tetragonal NaK2SbO4 [I-4, tetragonal] | WC (remark: doubtful: it includes the strain energy of another functional's geometry) | formation energy: -1.57 eV per atom
Pt3Au2 [P-3m1], +2% biaxial strain in the (11-20) plane | DFT-r2SCAN | theoretical band gap: 0.00 eV
scheelite-type MoSrO4 [I4_1/a, tetragonal], +1.5% biaxial strain in the (001) plane | DFT-r2SCAN | lattice constant a: 5.493 Å | lattice constant c: 11.84 Å | density: 4.605 g/cm³ | mean distance to the nearest neighbour: 1.910 Å | shortest distance from Sr to its first shell of neighbours: 2.577 Å | longest distance from Sr to its first shell of neighbours: 2.661 Å; vs expt.: unstrained MoSrO4 (H0_4 type, I41/a): a = 5.38, c = 11.98 Å; unstrained MoSrO4 (scheelite, I41/a): density 4.662 g/cm³
triclinic PdLaO4 [P-1, triclinic] | DFT-HSE06 (remark: doubtful: the run may have ended in a false, metastable or unconverged electronic or spin state) | theoretical band gap: 0.00 eV
orthorhombic AlAuInSc [Pmmm, orthorhombic] | WC (remark: doubtful: it includes the strain energy of another functional's geometry) | formation energy: -0.54 eV per atom
cubic AlCuNiTi [F-43m, cubic], +1% biaxial strain in the (001) plane | HSE12s | volume: 13.0 Å³ per atom
Cs2SeCl4Br2 [I4/mmm] | WC | formation energy: -1.36 eV per atom
hexagonal Mg3N2 [P6_3/mmc, hexagonal], -2.25% biaxial strain in the (0001) plane | DFT-HSE06 | lowest optical phonon at the zone centre (negative if imaginary): 140.4 cm⁻¹